DFT results

compound; method; defect formation energy E_form, taking the atom in crystalline silicon as the reference [eV]; energy change ΔE of the diffusion jump [eV]
Si hopping along Si¹⁺-O-Si⁴⁺ at a Si(110)/SiO2 interface, model A (across 28: Si-O-Si 150°) at -0.1% strain; r2SCAN (VASP, relaxed, arrangements: 3); 2.23; 1.04